Computed values

OH/H-terminated Ge(100)-(2×1) (one of each per dimer, all OH on the same side of the dimer row), those unreacted Ge-H bonds that were held in place (3 per cell) around the step O-H* + MoO2Cl2 → O-MoO2Cl* + HCl, 1.3 nm² surface cell | finite-field PBEsol (remark: not checked against measurements; each bond is taken as a local mode) | integrated molar absorption coefficient summed over their IR stretching bands (before the step, field normal to the surface) 56 km/mol
wurtzite AlN (P63mc), Hf_Al center, charge -1, spin 1, about Cs symmetry, nucleus: Al with 4 N at 1.87 to 1.90 Å, 3.07 Å from the atom with the most spin | r2SCAN on HSE06 geometries (remark: the ground state is unsure) | ²⁷Al quadrupolar coupling constant -1.33 MHz | spin density integrated over the atom's Voronoi cell 0.014 electrons